Simulation summary

We ran DFT-HSE06 on a (100) slab of HfNb<sub>2</sub>Sn (P2<sub>1</sub>/m) (4.2 Å thin film) (remark: doubtful: it includes the strain energy of another functional's geometry) and found that its surface energy is 2.06 J/m².
When Zr<sub>6</sub>MnSn<sub>2</sub> (P-62m) is calculated with DFT (LDA), the density of states within about 0.4 eV of the Fermi level is 1.055 states/eV per atom.
When Y substituting for La (20-fold site) in La3Pt8Ni (R-3m) (1 in 12) is calculated with r²SCAN+SOC (remark: doubtful: it includes the strain energy of another functional's geometry), the substitution energy is 0.49 eV.
We ran HSE03 on the (10-10) surface of Ni2Si (P-62m) (16.6 Å film) and found that its density of states within about 0.2 eV of the Fermi level is 0.320 states/eV per atom.
We ran DFT-PBEsol on Pd<sub>3</sub>Ni<sub>7</sub> (P-6m2) and found that its lattice constant a is 2.578 Å and its lattice constant c is 20.63 Å.
We ran r²SCAN+rVV10 on a (100) slab of Y<sub>2</sub>MnAsO<sub>8</sub> (I-4m2) (7.1 Å thin film) and found that its ionization energy is 6.40 eV.
When a neutral Cu-on-Ag antisite (next to 6 Ag, 2 Al and 4 Cu) in Ag2CuAl2 (Imm2) (35-atom cell) is calculated with BEEF-vdW, the density of states within about 0.4 eV of the Fermi level is 0.307 states/eV per atom.
When a titanium dopant on a tantalum site (Ti<sub>Ta</sub>) in TaCu<sub>3</sub>Zn<sub>2</sub> (P4/mmm) (site fraction 1/4) is calculated with DFT-HSE06, the density of states within about 0.4 eV of the Fermi level is 0.369 states/eV per atom.
We ran DFT-r2SCAN on the (100) surface of Mg2AgAlS4 (I-42m) (5.7 Å film) and found that its computed smallest direct gap is 2.128 eV.
When MnPSe4 (C2/m) is calculated with rVV10, the density of states within about 0.2 eV of the Fermi level is 0.249 states/eV per atom, the spin polarisation near the Fermi level is -7.31 % and the largest spin moment on one atom is 2.588 μB.
We ran PET-OMat-S (machine-learned potential) on a neutral manganese vacancy (V<sub>Mn</sub>) in BaMg<sub>2</sub>MnSe<sub>4</sub> (P2<sub>1</sub>/m) (pure-element reservoirs, 32-atom supercell) and found that its formation energy is 1.08 eV.
We ran LDA+U+SOC on Mg<sub>2</sub>Cr<sub>2</sub>O<sub>7</sub> (C2/m) and found that its largest spin moment on one atom is 1.167 μB and its largest orbital moment on one atom, in size is 0.027 μB.
When a rhenium dopant on a silicon site (Re<sub>Si</sub>) (site 4 of 5) in 15R-SiC (site fraction 1/35) is calculated with r²SCAN+D3(BJ), the substitution energy is 5.15 eV.
We ran DFT-r2SCAN on an iron dopant on a copper site (Fe<sub>Cu</sub>) in Ba<sub>2</sub>RhCu<sub>2</sub> (R-3m) (site fraction 1/14) (remark: doubtful: the cells may be in different spin or electronic states, so their differences needn't come from the stated change) and found that its density of states within about 0.4 eV of the Fermi level is 0.687 states/eV per atom and its net spin moment of the cell is 4.363 μB.
We ran DFT-r2SCAN on a (100) slab of ZnAl (P4/nmm) (9.8 Å thin film) and found that its computed band gap is 0.00 eV.
We ran DFT-r2SCAN on Er substituting for Sc in Sc2NbPt9 (P4/mmm) (1 in 4) (remark: doubtful) and found that its density of states within about 0.4 eV of the Fermi level is 0.403 states/eV per atom.